DFT results

1. amorphous HfO2 with 6.7×10¹⁴ OH/cm², (cyclopentadienyl)tris(dimethylamido)hafnium adsorbed on a full inhibitor layer of ethanethiol (bound by EtSH + OH* → C2H5S* + H2O; 3.3 per nm²), cell footprint 1.19 nm²: r²SCAN+rVV10 (remark: one patch of a glass that a learned potential made) d_min(Hf_molecule–H_inhibitor) 2.89 Å, height of the precursor's Hf relative to the undisturbed layer's topmost non-H atom 1.8 Å, net QTAIM (Bader) charge of the adsorbed species 0.03 e
2. step NH3* + F* → NH2* + HF* on Mo(110) with a preadsorbed F coverage of 10.7 nm⁻², 1.12 nm² of surface per periodic cell: rev-vdW-DF2 (remark: the layer has a lower arrangement that the search missed; the layer rearranges into a higher form than its reference, and a lower one may exist) r(N···H) of the scissile bond in the transition structure 1.49 Å, r(H···F) of the newly forming bond in the transition structure 1.07 Å, magnitude of the imaginary frequency at the transition state in the rigid-slab approximation 246 1/cm, Bader charge on the adsorbate in the transition state (net) -0.50 e, ZPE correction to the forward barrier -0.12 eV
3. Ru [P63/mmc], free-standing 1.17 nm thick (10-10) film, 10 atomic layers, both faces Ru-terminated and cut 0.78 Å above the next layer, with 8.7 O atoms/nm² adsorbed in an ordered layer on the top face: RPBE on rescaled r²SCAN geometries (remark: not checked against measurements) oxygen adsorption energy ΔE_ads per adatom (referenced to ½ O2, negative if favorable, without zero-point correction) -2.22 eV
4. methylated amorphous SiO2 (a model of SiOCH), with 2.8 Si-CH3 and 1.4 OH per nm², reaction O-H* + RuCp2 → O-Ru(C5H5)* + CpH (RuCp2 = bis(cyclopentadienyl)ruthenium) at a full inhibitor layer of (dimethylamino)trimethylsilane (bound by SiMe3(NMe2) + H* → SiC3H9* + C2H7N; 0.7 per nm²), 1.45 nm² cell: r²SCAN+rVV10 (remark: one patch of a glass that a learned potential made; the slab may have a lower form) Bader charge on the reacting O atom in the transition state -1.44 e, Bader charge on the reacting H atom in the transition state 0.41 e, Bader charge on the reacting Ru atom in the transition state 0.82 e, Bader charge on the reacting C atom in the transition state -0.17 e
5. Si0.5Ge0.5(100) (2×1) reconstruction with one H on each atom of the dimers, etch step H(g) → H (on its neighbour Si), with the surface's Ge-Si parted (the first reaction of H• near the Ge-Si dimer bond of (*Si)2(*SiH)GeH), bonded neighbors of one Si in the initial state: H (1.49 Å), Ge (2.38 Å), Ge (2.39 Å), Ge (2.44 Å), lateral cell area 1.22 nm²: r²SCAN+rVV10 (remark: one random arrangement of the alloy) change in zero-point energy from the separated reactants to the product 0.20 eV
6. monolayer SnS2 on monolayer GaSe (parallel, AbbA BcA stacking), site order bottom to top, uppercase = anion, coherently strained layers: r²SCAN+rVV10 (remark: not checked against measurements) interlayer spacing d (between the facing atomic planes) 3.174 Å, electrostatic potential difference (vacuum above minus vacuum below) -87.4 mV, wavenumber of the rigid-layer shear mode 16.1 1/cm, interlayer breathing mode of rigid layers 28.6 1/cm, Δn_e transferred from the lower to the upper layer 2.96 ×10¹² cm⁻²
7. trimolybdenum silicide (Mo3Si) [No. 223], (210) slab, outer planes as cut: Si/Mo/Mo4Si/Mo at depths of 0.0/0.5/1.1/1.6 Å: r²SCAN+rVV10//rev-vdW-DF2 (remark: not checked against measurements) surface energy (at mid-range chemical potentials) 3.0 J m-2
8. slab model of the orthorhombic Pca21 ZrO2 (100) surface (free-standing, 6 cation layers), polar axis along c, 2 O replaced by NH on each surface per 26 Å² cell: HSE06 on r²SCAN+rVV10 geometries (remark: not checked against measurements; sensitive to the arrangement of H) magnitude of the vacuum-level step across the film 0.00 eV, change in ionization potential relative to the bare film (from the bulk VBM, averaged over both surfaces) -1.96 eV
9. gas-phase reaction La(NH2)3⁻ → La(NH2)2 + NH2⁻: ωB97M-V//ωB97X-D3(BJ) (remark: not checked against measurements) ΔE_diss(0 K) 3.57 eV
10. a-In-Zn-O (cation ratio In:Zn = 1:5), Zn atom (bonded to 4 O; 3.84 Å from the defect) at interstitial H (charge +1; as a hydroxyl; nearest metals Zn at 2.4 Å, Zn at 2.5 Å, Zn at 2.5 Å, Zn at 2.6 Å and Zn at 2.7 Å): r²SCAN (remark: not checked against measurements; a learned potential made the glass; includes a lasting rearrangement of the glass; without the cell's charged background, about 0.2 eV higher per unit of positive charge; with the core hole its sign may differ) initial-state chemical shift of the Zn 1s binding energy from its mean in the defect-free film 0.24 eV, Zn 1s binding energy shift without final-state effects, relative to the same atom in the absence of the defect -0.03 eV
11. amorphous Al2O3 film on ZnO(11-20), O atom (bonded to 3 Zn at 1.88 to 1.91 Å; 0.8 Å into the ZnO from the interface) in a stack: HSE06 ΔSCF (remark: atoms' shifts narrowly missed their lab check; one small model of the interface) ΔE_B(O 1s) referenced to the average line position inside the ZnO -0.71 eV
12. hexagonal lanthanum oxide [No. 164], bromine-for-oxygen substitution (Br(O)), substitutional site 1a, first coordination shell 6 × La and 6 × O, average site-to-neighbour distance 2.94 Å: r²SCAN with HSE06 band edges (remark: a lower state may be missing; a further charge may be stable; this method missed its lab check) maximum stable charge state 1 e